Calculated properties

With r2SCAN ΔSCF on r2SCAN+rVV10 geometries, we obtain for a surface Mo atom (bonded to O and 10 Mo, and to 2 F of the adsorbate; 1.1 Å below the adsorbate-free surface's top heavy atom) beside reacted ClF3 (split into Cl (on Mo) and 3 × F (on Mo)) on Mo(110)-(2×1)-O (θ = 1/2, 3-fold hollow sites) (surface coverage 0.89 nm⁻²) (remark: its lab check passed, but had no case like this; other products may be lower) a binding energy of the Mo 3d5/2 photoemission line (zero at the Fermi level, calibrated using one measured line) of 228.55 eV, a Mo 3d5/2 core-level shift with respect to the substrate line of 0.65 eV, a Mo 3d5/2 core-level shift excluding final-state screening, relative to the same line of the substrate of 0.76 eV and a screening component of the substrate-referenced molybdenum 3d5/2 binding-energy shift of -0.11 eV.
With harmonic transition-state theory on optB88-vdW//rev-vdW-DF2, we obtain for the reaction Ni(dmap)2* → Ni(CH3N(CH3)CH2C(CH3)O)(dmap)* + H* on Al-terminated NiAl(100) (dmap: 1-dimethylamino-2-propoxide) (remark: the same calculation in rev-vdW-DF2 missed its lab check on barriers; close to its periodic image, so may depend on the cell's size; the barrier may be too low, as DFT didn't follow the whole path) a log10 of the reverse reaction rate per site in s⁻¹ at unit coverages and 300 °C of 3.5.
Calculations on the ligand transfer F* + SnCl4 → Cl* + SnFCl3, which hands Cl to a top Zr atom (originally bonded to 5 F and 3 O) on fluorinated (-111) facet of m-ZrO2 carrying 18.0 F per square nanometre (1.33 nm² slab cell) with rev-vdW-DF2//r2SCAN+rVV10 (remark: not checked against measurements; the ligand ends on another atom; the starting site has a lower form; the surface is metastable, as it has a lower form) yield a reaction energy from the deepest bound state found to the separated products of 0.95 eV.
Calculations on a gain peak (mostly the O-H stretch of OH bonded to Si) in the infrared difference spectrum (after less before, reacting groups only, field normal to the surface, 20 cm-1 line width) of the step O-H* + SiH2I2 → O-SiH2I* + HI on (101) surface of α-cristobalite SiO2 with 4.9 Q³ silanols/nm² (1.6 nm² per periodic cell) with r2SCAN+rVV10 (remark: not checked against measurements; the product may have lower forms) yield an IR intensity increase ΔI per cell, as one line of the same peak height of 37 km/mol.